Calculated properties

NbW2Mo2 in I4mm, No. 107; DFT (PBE); lattice parameter a: 3.192 angstrom; lattice constant c: 16.04 angstrom
TaMoS2Se2 in P3m1, No. 156; PBE+D3(BJ); lattice parameter a: 3.291 angstrom; lattice constant c: 12.36 angstrom
C40 VSi2 in P6_422, No. 181, Ti_V, with 11.1% titanium; r2SCAN meta-GGA; lattice parameter a: 4.552 angstrom; lattice constant c: 6.350 angstrom; ⟨d⟩ from the doped site to its 10 NNs: 2.603 angstrom; volume change per atom: 1.217 %
GeSb2S4 in R3m, No. 160, Li_Ge, 1-in-4 replacement; rev-vdW-DF2; lattice parameter a: 3.852 angstrom; lattice constant c: 37.51 angstrom; ⟨d⟩ from the doped site to its 3 NNs: 2.459 angstrom; volume change per atom: -1.186 %
NiMoP2 in P6_3/mmc, No. 194; DFT (PBE); lattice parameter a: 3.350 angstrom; lattice constant c: 11.17 angstrom
cubic GaSb, Pb_Ga, 1-in-16 replacement; DFT (PBE); lattice parameter a: 6.270 angstrom; ⟨d⟩ from the doped site to its 4 NNs: 2.953 angstrom; volume change per atom: 2.703 %
ScAlN2 in P3m1, No. 156, Cd_Al, with 16.7% cadmium; DFT (PBE); lattice parameter a: 3.419 angstrom; lattice constant c: 5.124 angstrom; ⟨d⟩ from the doped site to its 4 NNs: 2.297 angstrom; volume change per atom: 3.042 %
GeSi5N8 in Pm, No. 6, S_N (site 8 of 8), 1-in-16 replacement; DFT (PBE); lattice parameter a: 7.887 angstrom; unit-cell parameter b: 3.007 angstrom; lattice constant c: 7.817 angstrom; ⟨d⟩ from the doped site to its 3 NNs: 2.177 angstrom; volume change per atom: 4.992 %
ZrO2 in P42/nmc, Hf substituting for Zr, 1 in 8; r2SCAN meta-GGA; lattice parameter a: 3.598 angstrom; lattice constant c: 5.219 angstrom; ⟨d⟩ from the doped site to its 4 NNs: 2.051 angstrom; volume change per atom: -0.415 %
HfZr3O8 in Pmm2, No. 25, Bi_Zr (site 1 of 2), 1-in-6 replacement; DFT (PBE); lattice parameter a: 3.657 angstrom; unit-cell parameter b: 7.278 angstrom; lattice constant c: 5.342 angstrom; ⟨d⟩ from the doped site to its 4 NNs: 2.221 angstrom; volume change per atom: 3.316 %
AlBNP in R3m, No. 160; PBE+D3(BJ); lattice parameter a: 3.152 angstrom; lattice constant c: 15.85 angstrom
CdZnTe2 in P-4m2, No. 115, Bi_Te, with 12.5% bismuth; DFT (PBEsol); lattice parameter a: 4.401 angstrom; lattice constant c: 6.385 angstrom; ⟨d⟩ from the doped site to its 4 NNs: 2.732 angstrom; volume change per atom: 0.657 %
zinc-blende CdSe in F-43m, Mn substituting for Cd, 1 in 16; DFT (PBEsol); lattice parameter a: 6.073 angstrom; ⟨d⟩ from the doped site to its 4 NNs: 2.503 angstrom; volume change per atom: -1.076 %
CdS in I4/mmm, No. 139, (001) biaxial strain, ε∥ = +3%; DFT (PBEsol); lattice parameter a: 3.937 angstrom; lattice constant c: 5.293 angstrom
Hf2ZrS2Se4 in P3m1, No. 156; PBE+D3(BJ); lattice parameter a: 3.687 angstrom; lattice constant c: 17.88 angstrom
cuprite-type Ag2O, N_O, 1-in-8 replacement; r2SCAN meta-GGA; lattice parameter a: 4.739 angstrom; ⟨d⟩ from the doped site to its 4 NNs: 2.001 angstrom; volume change per atom: -0.938 %